| formula | space group | case | theory | remark | result |
|---|---|---|---|---|---|
| HfZrO4 | Pc | interstitial He, an ordered alloy, in the lowest form on its migration path | hybrid DFT (HSE06) | a rival form or path lies close; not checked against measurements | relaxation volume ΔV_rel of the 0 charge state 4.1 Å3 |
| gaseous B(NH2)2 | - | name: diamidoboron | ωB97M-V without VV10//ωB97X-D3(BJ) | - | net dipole moment 1.68 D |
| Pt(MeCp)Me3 adsorbed on bare cubic TaN(100), distorted | - | non-dissociative adsorption, θ = 0.65 nm⁻² | rev-vdW-DF2 | partly dissociated, with a bond stretched by over 18%; the thin slab distorts; the surface is metastable, as it has a lower form | shortest Pt_ads–Ta_surf bond distance 2.68 angstrom |
| the gas-phase ion-pair formation e⁻ + SiH2(SMe) → SiH(SMe)⁺ + H⁻ + e⁻ | - | - | PBE0-D3(BJ)//ωB97X-D3(BJ) | not checked against measurements | thermochemical threshold at 0 K 10.07 eV |
| α-Ga2O3 | R-3c | antimony dopant on a gallium site, defect charge q = 0, n_def = 1 × 10^20 cm^-3, orientation-averaged | PBEsol (partly with r2SCAN force constants) + T-matrix and Boltzmann transport | the same calculation in r2SCAN missed its lab check | κ_lat at room temperature with boundary scattering (L = 20 nm) 5.18 W/m-K; κ_lat at room temperature with boundary scattering (L = 100 nm) 7.62 W/m-K; κ_lat at room temperature with boundary scattering (L = 1000 nm) 10.9 W/m-K |
| YPdZn | Pnma | geometry optimized at the r²SCAN level, axis convention b < a < c | DFT-PBEsol | - | Fermi velocity averaged over the Fermi surface 5.04 ×10⁵ m/s |
| clean m-ZrO2(-111) | - | etch step (*F)3(*O)2(*OH)ZrF → the surface without it + ZrF4(g) (ZrF4 leaving; once the site has reacted with 4 HF), in-plane supercell area: 1.33 nm2 | HSE06-D3(BJ)//r2SCAN+rVV10 | not checked against measurements | ΔE_r for forming the separated products 3.78 eV |
| formation of 2 N* from surface-bound N2 on the (0001) facet of Ru with NH already adsorbed at an areal density of 9.8 nm⁻² | - | periodic surface cell of 1.02 square nanometres | r2SCAN+rVV10//rev-vdW-DF2 | the same calculation in rev-vdW-DF2 missed its lab check on clean surfaces' barriers; the barrier may be too high, as the path starts above the reactants' lowest state; the layer rearranges into a higher form than its reference, and a lower one may exist | activation energy of the reverse reaction from the separately adsorbed products 2.19 eV; apparent activation barrier, referenced to the gas-phase reactant 1.97 eV; difference in gas-referenced transition-state energy between the covered and clean surfaces (covered − clean) 1.36 eV |
| reaction intermediate for the protolytic cleavage PtCl2(CO)2 + CH3OH → Pt(CH3O)Cl(CO)2 + HCl (gas phase) | - | singlet PES, new Pt–O bond alongside the initial H–O bond, without any other reacting bonds | r2SCAN-D4//ωB97X-D3(BJ) | not checked against measurements | relative enthalpy ΔH at 298 K (isolated reactants taken as zero) 66.2 kJ mol⁻¹ |
| gaseous Re(O)Me⁺ | - | cation of: methyloxorhenium | ωB97M-V//ωB97X-D3(BJ) | a ground state's spin is unsure | spin multiplicity of the ground state 4 |
| zincblende Ge0.5Si0.5 | - | boron dopant on a germanium site, modeled as ordered, charge state q = -1, no phonon scattering by electrons or holes | HSE06 (partly with r2SCAN force constants) + T-matrix and Boltzmann transport | the same calculation in r2SCAN missed its lab check on dopants that give free carriers; the real, disordered material conducts heat much less well | defect concentration for a 10% reduction in lattice thermal conductivity at room temperature 1.2e+19 cm⁻³; defect concentration for a 50% reduction in lattice thermal conductivity at room temperature 1.7e+20 cm⁻³ |
| P-doped SiGe (F-43m, 7.3×10²⁰ cm⁻³, 3.12% of Ge sites substituted) | - | long-range-ordered alloy, regularly spaced neutral dopants, constrained to the pristine r2SCAN cell, no SO coupling | TASK on r2SCAN geometries | not checked against measurements | Fermi-surface band velocity as a fraction of the undoped band's, corrected for folding by the dopant superlattice 0.95; retained spectral weight (unfolded band, Fermi surface) 88 %; projection of the band onto P atoms at the Fermi surface 5.6 %; site-projected band weight at the Fermi surface (replaced atom, before doping) 1.6 % |
| the gas-phase reaction cyclo[CH2CH2CH2CH2CH2] → cyclo[CH2CH2CH2CH2CH] + H | - | - | rev-vdW-DF2//PBE0-D3(BJ) | - | reaction enthalpy at 298 K 393.6 kJ mol⁻¹ |
| polar orthorhombic ZrO2 containing Sn on 6.25% of cation sites and uncompensated V_O on 1.56% of O sites | - | fully relaxed, one Zr30Sn2O63 SQS, uniform shift-across (SA) switching path through Pbcm, O passing through the cation planes | DFT-PBEsol | the same calculation in r2SCAN+rVV10 missed its lab check; real films switch at far lower fields | intrinsic coercive field for forward switching, from the steepest slope of the energy path 13.6 MV/cm; E_c (intrinsic, max. path slope, backward) 13.0 MV/cm |
| reaction 2 Ru(Me-amd)2(CO)2(g) + 3 SiH2I2(g) → Ru2Si3(s) + 4 CH3NCCH2(g) + 4 HCN(g) + 4 CO(g) + 9 H2(g) + 3 I2(g) | - | Me-amd: N,N'-dimethylacetamidinate | ωB97M(2) with measured sublimation enthalpies and rev-vdW-DF2's formation energy of the solid | the same calculation in ωB97M-V missed its lab check | 298 K reaction enthalpy 15.99 eV |
| Si DB backed by three N atoms near the interface of Si3N4 with the polar faces of GaN | - | 5.1 Å into the amorphous Si3N4 from interface 2, the N face, (000-1), of GaN against Si3N4, total charge 0, reaction: Si-H + HF → Si-F + H2 | HISS | one path at one site in one model; not checked against measurements | activation energy of the forward reaction 1.88 eV; backward barrier 0.85 eV; reaction energy, ΔE 1.03 eV |